First-principles data

Task: estimate the r2SCAN shifted to the HSE06 gap result for Na3Sc2InO6 in C2/m.
Answer: E_onset (direct absorption, α = 1/μm) 5.38 eV, calculated absorption threshold measured from the band-gap energy 0.15 eV, E_onset (direct absorption, α = 10/μm) 5.80 eV, direct absorption coefficient at 589 nm 0.00 per μm and ideal solar cell efficiency for a 0.5 μm thick absorber with direct absorption only 0.0 %

Q: What does r2SCAN shifted to the HSE06 gap+SOC give for BaAgIrF6 in P312?
A: The E_onset (direct absorption, α = 1/μm) is 4.02 eV, the calculated absorption threshold measured from the band-gap energy is 0.63 eV, the E_onset (direct absorption, α = 10/μm) is 8.33 eV, the direct absorption coefficient at 589 nm is 0.00 per μm and the ideal solar cell efficiency for a 0.5 μm thick absorber with direct absorption only is 0.2 %.

Q: What does r2SCAN shifted to the HSE06 gap give for KInZrF6 in P-31c?
A: The E_onset (direct absorption, α = 1/μm) is 4.31 eV, the calculated absorption threshold measured from the band-gap energy is 0.00 eV, the E_onset (direct absorption, α = 10/μm) is 4.58 eV, the direct absorption coefficient at 589 nm is 0.00 per μm and the ideal solar cell efficiency for a 0.5 μm thick absorber with direct absorption only is 0.0 %.

Q: What does r2SCAN shifted to the HSE06 gap give for Sm(SeO3)Cl in Pnma (remark: 4f levels left out)?
A: The E_onset (direct absorption, α = 1/μm) is 6.11 eV, the calculated absorption threshold measured from the band-gap energy is 0.07 eV, the E_onset (direct absorption, α = 10/μm) is 6.11 eV, the direct absorption coefficient at 589 nm is 0.00 per μm and the ideal solar cell efficiency for a 0.5 μm thick absorber with direct absorption only is 0.0 %.

Q: What does r2SCAN shifted to the HSE06 gap give for CsEuP4O12 in P2_1/c?
A: The E_onset (direct absorption, α = 1/μm) is 3.67 eV, the calculated absorption threshold measured from the band-gap energy is 0.02 eV, the E_onset (direct absorption, α = 10/μm) is 9.71 eV, the direct absorption coefficient at 589 nm is 0.00 per μm and the ideal solar cell efficiency for a 0.5 μm thick absorber with direct absorption only is 0.6 %.

Task: estimate the r2SCAN shifted to the HSE06 gap result for Ag3TeF7 in Cmc21.
Answer: E_onset (direct absorption, α = 1/μm) 4.05 eV, calculated absorption threshold measured from the band-gap energy 0.15 eV, E_onset (direct absorption, α = 10/μm) 5.59 eV, direct absorption coefficient at 589 nm 0.00 per μm and ideal solar cell efficiency for a 0.5 μm thick absorber with direct absorption only 0.0 %

Task: estimate the r2SCAN+rVV10 shifted to the HSE06 gap result for CH3EuO7S in P4_1.
Answer: E_onset (direct absorption, α = 1/μm) 2.84 eV, calculated absorption threshold measured from the band-gap energy 0.01 eV, E_onset (direct absorption, α = 10/μm) 2.85 eV, direct absorption coefficient at 589 nm 0.00 per μm and ideal solar cell efficiency for a 0.5 μm thick absorber with direct absorption only 6.6 %

Task: estimate the r2SCAN+U shifted to the HSE06 gap result for Mg(VO)2(PO4)2 in C2.
Answer: E_onset (direct absorption, α = 1/μm) 3.94 eV, calculated absorption threshold measured from the band-gap energy 0.31 eV, E_onset (direct absorption, α = 10/μm) 6.67 eV, direct absorption coefficient at 589 nm 0.00 per μm and ideal solar cell efficiency for a 0.5 μm thick absorber with direct absorption only 0.1 %

Task: estimate the r2SCAN shifted to the HSE06 gap result for Li6NpO6 in R-3m.
Answer: E_onset (direct absorption, α = 1/μm) 5.07 eV, calculated absorption threshold measured from the band-gap energy 0.75 eV, E_onset (direct absorption, α = 10/μm) 5.43 eV, direct absorption coefficient at 589 nm 0.00 per μm and ideal solar cell efficiency for a 0.5 μm thick absorber with direct absorption only 0.0 %

Q: What does r2SCAN shifted to the HSE06 gap give for Ca2Sn3O8 in C2/m?
A: The E_onset (direct absorption, α = 1/μm) is 4.71 eV, the calculated absorption threshold measured from the band-gap energy is 0.39 eV, the E_onset (direct absorption, α = 10/μm) is 5.47 eV, the direct absorption coefficient at 589 nm is 0.00 per μm and the ideal solar cell efficiency for a 0.5 μm thick absorber with direct absorption only is 0.0 %.

Task: estimate the r2SCAN shifted to the HSE06 gap result for ZnTa2(P2O7)3 in P21/c.
Answer: E_onset (direct absorption, α = 1/μm) 5.24 eV, calculated absorption threshold measured from the band-gap energy 0.04 eV, E_onset (direct absorption, α = 10/μm) 5.62 eV, direct absorption coefficient at 589 nm 0.00 per μm and ideal solar cell efficiency for a 0.5 μm thick absorber with direct absorption only 0.0 %

Task: estimate the r2SCAN+rVV10 shifted to the HSE06 gap result for Tl2SnTeO6 in P-31c.
Answer: E_onset (direct absorption, α = 1/μm) 3.42 eV, calculated absorption threshold measured from the band-gap energy 0.44 eV, E_onset (direct absorption, α = 10/μm) 3.57 eV, direct absorption coefficient at 589 nm 0.00 per μm and ideal solar cell efficiency for a 0.5 μm thick absorber with direct absorption only 1.5 %

Task: estimate the r2SCAN+rVV10 shifted to the HSE06 gap result for BaSr2CaSe4 in P2/m.
Answer: E_onset (direct absorption, α = 1/μm) 3.33 eV, calculated absorption threshold measured from the band-gap energy 0.42 eV, E_onset (direct absorption, α = 10/μm) 3.65 eV, direct absorption coefficient at 589 nm 0.00 per μm and ideal solar cell efficiency for a 0.5 μm thick absorber with direct absorption only 2.3 %

Q: What does r2SCAN shifted to the HSE06 gap give for La11Y5O24 in C2?
A: The E_onset (direct absorption, α = 1/μm) is 4.99 eV, the calculated absorption threshold measured from the band-gap energy is 0.38 eV, the E_onset (direct absorption, α = 10/μm) is 5.76 eV, the direct absorption coefficient at 589 nm is 0.00 per μm and the ideal solar cell efficiency for a 0.5 μm thick absorber with direct absorption only is 0.0 %.

Task: estimate the r2SCAN shifted to the HSE06 gap result for Na3Ag3CdCl8 in R-3m.
Answer: E_onset (direct absorption, α = 1/μm) 5.01 eV, calculated absorption threshold measured from the band-gap energy 0.86 eV, E_onset (direct absorption, α = 10/μm) 6.05 eV, direct absorption coefficient at 589 nm 0.00 per μm and ideal solar cell efficiency for a 0.5 μm thick absorber with direct absorption only 0.0 %

Task: estimate the r2SCAN+U shifted to the HSE06 gap result for Na4Ni7(PO4)6 in Cm.
Answer: E_onset (direct absorption, α = 1/μm) 5.20 eV, calculated absorption threshold measured from the band-gap energy 0.44 eV, E_onset (direct absorption, α = 10/μm) 6.02 eV, direct absorption coefficient at 589 nm 0.00 per μm and ideal solar cell efficiency for a 0.5 μm thick absorber with direct absorption only 0.0 %

Task: estimate the r2SCAN+rVV10 shifted to the HSE06 gap result for TlPaOBr4 in C2/m.
Answer: E_onset (direct absorption, α = 1/μm) 3.54 eV, calculated absorption threshold measured from the band-gap energy 0.23 eV, E_onset (direct absorption, α = 10/μm) 4.02 eV, direct absorption coefficient at 589 nm 0.00 per μm and ideal solar cell efficiency for a 0.5 μm thick absorber with direct absorption only 1.0 %

Q: What does r2SCAN shifted to the HSE06 gap give for NaLiHg2F6 in R-3?
A: The E_onset (direct absorption, α = 1/μm) is 4.27 eV, the calculated absorption threshold measured from the band-gap energy is 0.30 eV, the E_onset (direct absorption, α = 10/μm) is 4.93 eV, the direct absorption coefficient at 589 nm is 0.00 per μm and the ideal solar cell efficiency for a 0.5 μm thick absorber with direct absorption only is 0.0 %.

Q: What does r2SCAN shifted to the HSE06 gap give for ilmenite-type MgGeO3 in R-3?
A: The E_onset (direct absorption, α = 1/μm) is 6.09 eV, the calculated absorption threshold measured from the band-gap energy is 0.15 eV, the E_onset (direct absorption, α = 10/μm) is 6.63 eV, the direct absorption coefficient at 589 nm is 0.00 per μm and the ideal solar cell efficiency for a 0.5 μm thick absorber with direct absorption only is 0.0 %.

Task: estimate the r2SCAN shifted to the HSE06 gap result for Na5AgO4 in C2/m.
Answer: E_onset (direct absorption, α = 1/μm) 2.99 eV, calculated absorption threshold measured from the band-gap energy 0.22 eV, E_onset (direct absorption, α = 10/μm) 3.32 eV, direct absorption coefficient at 589 nm 0.00 per μm and ideal solar cell efficiency for a 0.5 μm thick absorber with direct absorption only 4.5 %

Q: What does r2SCAN+rVV10 shifted to the HSE06 gap give for letovicite (N3H13S2O8)?
A: The E_onset (direct absorption, α = 1/μm) is 8.85 eV, the calculated absorption threshold measured from the band-gap energy is 1.38 eV, the E_onset (direct absorption, α = 10/μm) is 9.50 eV, the direct absorption coefficient at 589 nm is 0.00 per μm and the ideal solar cell efficiency for a 0.5 μm thick absorber with direct absorption only is 0.0 %.

Q: What does r2SCAN+U+rVV10 shifted to the HSE06 gap give for Mg2VBr6 in C2/m?
A: The E_onset (direct absorption, α = 1/μm) is 4.58 eV, the calculated absorption threshold measured from the band-gap energy is 0.21 eV, the E_onset (direct absorption, α = 10/μm) is 5.75 eV, the direct absorption coefficient at 589 nm is 0.00 per μm and the ideal solar cell efficiency for a 0.5 μm thick absorber with direct absorption only is 0.0 %.

Task: estimate the r2SCAN shifted to the HSE06 gap result for MgSO3 (magnesium sulfite) in R-3.
Answer: E_onset (direct absorption, α = 1/μm) 6.46 eV, calculated absorption threshold measured from the band-gap energy 0.03 eV, E_onset (direct absorption, α = 10/μm) 6.78 eV, direct absorption coefficient at 589 nm 0.00 per μm and ideal solar cell efficiency for a 0.5 μm thick absorber with direct absorption only 0.0 %

Q: What does r2SCAN shifted to the HSE06 gap give for LiTlCaF6 in P4_2nm?
A: The E_onset (direct absorption, α = 1/μm) is 6.02 eV, the calculated absorption threshold measured from the band-gap energy is 0.41 eV, the E_onset (direct absorption, α = 10/μm) is 6.35 eV, the direct absorption coefficient at 589 nm is 0.00 per μm and the ideal solar cell efficiency for a 0.5 μm thick absorber with direct absorption only is 0.0 %.

Task: estimate the r2SCAN shifted to the HSE06 gap result for BeP2N4 (beryllium phosphorus nitride) in R-3.
Answer: E_onset (direct absorption, α = 1/μm) 6.28 eV, calculated absorption threshold measured from the band-gap energy 0.69 eV, E_onset (direct absorption, α = 10/μm) 6.80 eV, direct absorption coefficient at 589 nm 0.00 per μm and ideal solar cell efficiency for a 0.5 μm thick absorber with direct absorption only 0.0 %

Task: estimate the r2SCAN shifted to the HSE06 gap result for orthorhombic YF3 in Pnma.
Answer: E_onset (direct absorption, α = 1/μm) 10.39 eV, calculated absorption threshold measured from the band-gap energy 0.13 eV, E_onset (direct absorption, α = 10/μm) 10.66 eV, direct absorption coefficient at 589 nm 0.00 per μm and ideal solar cell efficiency for a 0.5 μm thick absorber with direct absorption only 0.0 %

Task: estimate the r2SCAN shifted to the HSE06 gap result for MgScRhO4 in Imma.
Answer: E_onset (direct absorption, α = 1/μm) 3.64 eV, calculated absorption threshold measured from the band-gap energy 0.78 eV, E_onset (direct absorption, α = 10/μm) 4.19 eV, direct absorption coefficient at 589 nm 0.00 per μm and ideal solar cell efficiency for a 0.5 μm thick absorber with direct absorption only 0.8 %

Task: estimate the r2SCAN+rVV10 shifted to the HSE06 gap result for K2TlInBr6 in R3.
Answer: E_onset (direct absorption, α = 1/μm) 3.35 eV, calculated absorption threshold measured from the band-gap energy 0.37 eV, E_onset (direct absorption, α = 10/μm) 3.37 eV, direct absorption coefficient at 589 nm 0.00 per μm and ideal solar cell efficiency for a 0.5 μm thick absorber with direct absorption only 1.7 %

Q: What does r2SCAN+rVV10 shifted to the HSE06 gap give for CsCrP2SeS6 in C2?
A: The E_onset (direct absorption, α = 1/μm) is 3.16 eV, the calculated absorption threshold measured from the band-gap energy is 0.10 eV, the E_onset (direct absorption, α = 10/μm) is 3.68 eV, the direct absorption coefficient at 589 nm is 0.00 per μm and the ideal solar cell efficiency for a 0.5 μm thick absorber with direct absorption only is 2.9 %.

Task: estimate the r2SCAN+rVV10 shifted to the HSE06 gap result for Rb2LiCaBr5 in Cmc21.
Answer: E_onset (direct absorption, α = 1/μm) 5.73 eV, calculated absorption threshold measured from the band-gap energy 0.14 eV, E_onset (direct absorption, α = 10/μm) 6.56 eV, direct absorption coefficient at 589 nm 0.00 per μm and ideal solar cell efficiency for a 0.5 μm thick absorber with direct absorption only 0.0 %

Q: What does r2SCAN+rVV10 shifted to the HSE06 gap give for C6H16N2O6 in P2_1?
A: The E_onset (direct absorption, α = 1/μm) is 6.27 eV, the calculated absorption threshold measured from the band-gap energy is 0.79 eV, the E_onset (direct absorption, α = 10/μm) is 6.75 eV, the direct absorption coefficient at 589 nm is 0.00 per μm and the ideal solar cell efficiency for a 0.5 μm thick absorber with direct absorption only is 0.0 %.

Task: estimate the r2SCAN+U shifted to the HSE06 gap result for Ni2HfSnO6 in R3.
Answer: E_onset (direct absorption, α = 1/μm) 4.97 eV, calculated absorption threshold measured from the band-gap energy 0.43 eV, E_onset (direct absorption, α = 10/μm) 5.19 eV, direct absorption coefficient at 589 nm 0.00 per μm and ideal solar cell efficiency for a 0.5 μm thick absorber with direct absorption only 0.0 %